PET-OMat-S (machine-learned potential) run on CrMo2Nb3C5N [Cm] (remark: not the ground state) finished: ΔEf = -0.14 eV/atom
PBEsol+DMFT run on NbPt3Al2 [P4/mmm], (101) surface, 5.5 Å film finished: largest lasting magnetic moment of any d shell in the paramagnetic regime = 0.153 μB, maximum short-time (τ = 0) d-shell moment = 1.740 μB, quasiparticle mass enhancement 1/Z = 1.070
r²SCAN run on Zn3Ni2IrZr3 [P-62m] finished: unit cell dimension a = 7.070 Å, length of lattice vector c = 3.302 Å, theoretical density = 9.053 g/cm³, mean nearest-neighbour distance = 2.618 Å, minimum atomic pair distance r_min = 2.557 Å
r²SCAN run on Hg3S2Se [Cm] finished: unit cell dimension a = 7.355 Å, unit cell dimension b = 12.76 Å, length of lattice vector c = 6.954 Å
optB86b-vdW run on Y3Pt2Ni [P4/mmm], (101) surface, 13.0 Å film finished: vacuum work function = 3.79 eV
HSE run on GaPd2Ca2 (010) [C2/c], 5.6 Å film finished: calculated electronic band gap = 0.00 eV
MACE-MPA-0 (machine-learned potential) run on Zn2BeMgTe4 [P3m1] finished: c44 = 15.80 GPa, νH = 0.314, longitudinal wave velocity of the polycrystalline aggregate = 3.900 km/s, polycrystalline transverse sound velocity = 2.032 km/s, Debye temperature from elastic wave velocities = 219.6 K
vdW-DF run on aluminium orthovanadate [F-43m] finished: calculated largest energy gap near the Fermi level = 3.378 eV, calculated HOMO-LUMO energy gap ΔEHL = 3.378 eV
r2SCAN+rVV10 run on Al3Ga2PtSc3 [P-62m] finished: DOS within ~0.4 eV of EF = 0.252 states/eV per atom
r2SCAN+D3(BJ) run on CuB2C8N8 [C2/m], sheet, 2 layers finished: magnetic moment per atom = 0.05 μ_B/atom
GGA-PBEsol run on GaNa4I5 (100) [C2/m], 6.6 Å film finished: electron affinity (EA) = 2.52 eV
r²SCAN run on Cd7SnS2Se6 [P1], neutral Cd vacancy (site 5 of 7), 32-atom cell finished: average outward displacement of the defect's nearest neighbors = 0.011 Å, largest displacement of a host atom = 0.162 Å
r²SCAN run on Ni2RuW (100) [I-4m2], 5.5 Å film finished: surface energy = 3.16 J/m²
vdW-DF-C09 run on TiPt2S2Se4 [P-3m1], neutral S vacancy, 36-atom cell, from the pure elements (remark: doubtful: it includes the strain energy of another functional's geometry) finished: formation enthalpy = 3.09 eV
HISS run on PtCuSb (001) [Cmce], 6.4 Å film (remark: doubtful: it includes the strain energy of another functional's geometry) finished: surface energy = 1.21 J/m²
r²SCAN run on Sr2CoPdN [P4/mmm], K substituting for Sr, 1 in 12 finished: DOS within ~0.4 eV of EF = 0.413 states/eV per atom
MACE-MPA-0 (machine-learned potential) run on Al4Ag3 [R-3m] finished: c44 = 29.80 GPa, νH = 0.356, longitudinal wave velocity of the polycrystalline aggregate = 4.445 km/s, polycrystalline transverse sound velocity = 2.102 km/s, Debye temperature from elastic wave velocities = 274.6 K
HSE run on PbY2Te4 [P-1], neutral hydrogen in an interstitial position (H_i), 35-atom cell finished: calculated largest energy gap near the Fermi level = 1.155 eV, calculated HOMO-LUMO energy gap ΔEHL = 0.000 eV
PET-MAD-S 1.6 (machine-learned potential) run on Al4Ta2Sc [I4/mmm], tungsten substitutional on scandium (WSc), 1 in 4 finished: energy of substitution = 2.78 eV
r2SCAN+D4 run on Rb2CdZn2S4 [C2/m], (010) surface, 3.9 Å film finished: ionization potential (IP) = 4.57 eV
r²SCAN run on CoMn2Ge [F-43m], ruthenium substitutional on cobalt (RuCo), 1 in 8 (remark: doubtful: the run may have ended in a false, metastable or unconverged electronic or spin state) finished: DOS within ~0.4 eV of EF = 0.528 states/eV per atom, spin polarisation in the vicinity of the Fermi level = 1.40 %, total spin magnetic moment of the cell = 55.25 μB, maximum site-projected spin moment = 3.697 μB
PBEsol+D3(BJ) run on Zn2Ba4PNAs2 [Pm] finished: ΔEf = -0.92 eV/atom
r2SCAN+rVV10 run on Ni3Pt2Co (10-10) [P-3m1], 4.6 Å film finished: vacuum work function = 5.04 eV
r2SCAN+SOC run on Ta3NbC4 [R-3m] finished: DOS within ~0.4 eV of EF = 0.313 states/eV per atom